Simulation summary

r²SCAN run on rhombohedral PtBa (#166) (remark: doubtful) finished: room-temperature resistivity = 45.1 μΩ-cm
BLYP run on Sn4SeTe3 (R-3m) finished: calculated VBM–CBM gap = 0.00 eV
PET-OMAD-S (machine-learned potential) run on orthorhombic In3Cu6Nb2Ta (#65) finished: average volume per atom = 15.3 Å³ per atom
LDA run on tetragonal NOClF4 (#108), pressure: 3 GPa finished: calculated VBM–CBM gap = 1.87 eV
PET-OMAD-S (machine-learned potential) run on tetragonal CuMgSr2 (#99) finished: average volume per atom = 30.4 Å³ per atom
revTPSS run on orthorhombic Na2GeCl4 (#65) finished: average volume per atom = 25.0 Å³ per atom
r²SCAN run on tetragonal In2K3Br5 (#139) finished: electron band mass = 0.36 m0
WC run on trigonal In2LaNC2 (#164) finished: average volume per atom = 15.3 Å³ per atom
GGA-PBEsol run on tetragonal NiNa2Sr2O2Se2 (#139) finished: average volume per atom = 18.4 Å³ per atom
GGA-PBEsol run on trigonal Sn3SeTe2 (#164) finished: elastic stiffness c44 = 51.36 GPa, isotropic Poisson ratio (VRH) = 0.242, speed of sound (longitudinal, polycrystalline) = 3.758 km s⁻¹, polycrystalline shear wave velocity = 2.192 km s⁻¹, ΘD (elastic) = 234.7 K
r²SCAN run on tetragonal InPtY2 (#123) finished: average volume per atom = 23.9 Å³ per atom
r²SCAN+D3(BJ) run on GaSeI (C2/m) finished: electron band mass = 0.39 m0
LDA run on tetragonal SnInCu2Au2 (#107) finished: average DOS within approximately ±0.2 eV of the Fermi level = 0.294 states/eV per atom
GGA-PBEsol run on tetragonal ordered Sc0.5In0.25Al0.25N (#99) (remark: doubtful: two programs disagree under PBEsol) finished: lowest zone-centre optic mode frequency (negative when imaginary) = -91.06 cm-1
GGA-PBEsol run on Ag2PbCl4 (C2/m), on the lattice of Ag2PbBr4 finished: lowest zone-centre optic mode frequency (negative when imaginary) = 19.12 cm-1, mean electronic dielectric constant ε∞ = 4.019, long-wavelength refractive index n∞ averaged over polarisation directions = 2.005
MACE-MPA-0 (machine-learned potential) run on CaCoOS (Cmc21) finished: average volume per atom = 16.9 Å³ per atom